cyclic C(CH$_{3}$)CH$_{2}$CH$_{2}$CH$_{2}$CH adsorbed on the Pt(111) surface; rev-vdW-DF2 (remark: this method missed its lab check); binding energy to the surface (negative if bound): -1.58 eV; energy of formation from CH$_{4}$(g) and H$_{2}$(g): 3.66 eV
Cl atom loss from gaseous WCl$_{3}$Br$_{2}$ to form WCl$_{2}$Br$_{2}$; ωB97M-V//ωB97X-D3(BJ) (remark: not checked against measurements); bond dissociation energy at 0 K: 2.59 eV
MgO [Fm-3m], P on O's site, charge 0, spin 1/2, about D3d symmetry, nucleus: P with 6 Mg at 2.31 Å, part of the defect and with the most spin; DD-PBE0 on HSE06 geometries (remark: the isotropic part lacks core polarization); A$_{iso}$(³¹P): -4.62 MHz; ³¹P anisotropic hyperfine coupling constant b (A∥ = a + 2b): 259 MHz
hexagonal GaN, Mg$_{Ga}$–V$_{N}$, charge +1, spin 1/2, about Cs symmetry, nucleus: Ga with 4 N at 1.93 to 2.00 Å, 5.29 Å from the atom with the most spin, mean of 2 alike; DD-PBE0 on HSE06 geometries (remark: this charge is never the stable one; rough, as it's sensitive to the k-mesh; the isotropic part lacks core polarization); ⁶⁹Ga isotropic hyperfine coupling: 17.6 MHz; anisotropic part (A∥ − a$_{iso}$)/2 of the ⁶⁹Ga hyperfine interaction: 1.61 MHz
near-interface Si dangling bond with three O back-bonds at SiO$_{2}$/Si-strained Si$_{0.75}$Ge$_{0.25}$(001), 3.6 Å into the amorphous SiO2 from interface 2, total charge 0, reaction: Si-H + HF → Si-F + H2; HSE06 hybrid DFT (remark: one path at one site in one model; not checked against measurements); barrier for the forward reaction: 1.74 eV
the gas-phase dissociative electron attachment e⁻ + MoO(OEt) → Mo(OEt) + O⁻; B2GP-PLYP-D3(BJ)//ωB97X-D3(BJ) (remark: not checked against measurements); thermodynamic threshold (T = 0 K): 5.59 eV
the reaction Ti(N(CH3)2)* → Ti* + N(CH3)2* on Al-terminated γ-TiAl(110); rev-vdW-DF2; Ti-N bond length in the transition state (breaking bond): 2.98 Å; imaginary frequency of the transition state (magnitude, rigid slab): 110 cm-1; total net Bader charge of the adsorbed species in the TS geometry: -0.26 e; ZPE difference between transition state and initial state: -0.04 eV
HfO$_{2}$ (polar orthorhombic Pca2₁) doped with Sr on 3.12% of the cation sublattice and charge-balanced by vacancies on 1.56% of O sites, (001) film at -3% biaxial strain, one quasi-random Hf31SrO63 cell, single domain, axis 1 the long one and 3 along the polarization as counted from fluorite; r2SCAN+rVV10 (remark: functionals disagree widely); clamped-ion piezoelectric constant e33: 0.63 C/m2; e33 (internal-strain contribution): -1.25 C/m2